DFT results

DFT-LDA run on vanadium molybdenum sulfide VMoS4 (C2/m) finished: computed bandgap energy = 0.00 eV
DFT (PBE) run on SnSiO4 (Cmmm), ε = +1% along [001], all other strain components zero finished: avg. NN distance rNN = 1.860 Å, shortest O–neighbor distance in the first coordination shell = 1.776 Å, longest O bond length in the first coordination shell = 2.297 Å
DFT (PBEsol) run on SnSi3O8 (P2/m), +1.5% uniaxial strain along [001] finished: static relative permittivity = 11.9
PW91 run on Cd3SeTe2 (Cm), Cm site ordering, fraction of unlike pairs = 44% (remark: doubtful: it includes the strain energy of another functional's geometry) finished: energy difference ΔE with respect to the Cm arrangement having 39% dissimilar-atom pairs = 2.992 meV atom⁻¹
PET-OMat-S (machine-learned potential) run on SnGe2Te3 (P-3m1), under biaxial strain of +2% in the (0001) plane finished: mean atomic volume = 29.4 A^3/atom
DFT (PBEsol) run on normal spinel MgGa2O4 finished: static relative permittivity = 10.1 [experiment: static permittivity 9.3 (spinel, maximum value among ceramics)]
DFT (PBE) run on Al3P2Sb (P3m1) finished: computed lowest direct band-gap energy E_dir = 0.781 eV
DFT (PBE) run on wurtzite BP finished: C13 = 22.85 GPa, C33 = 451.1 GPa, C44 = 134.6 GPa, isotropic Poisson ratio (VRH) = 0.124, HV (empirical estimate) = 24.61 GPa, polycrystalline longitudinal sound velocity = 11.34 km/s [experiment: BP (F-43m): Poisson's ratio 0.19; BP (sphalerite, F-43m): microindentation hardness 37 GPa (low-temperature form)]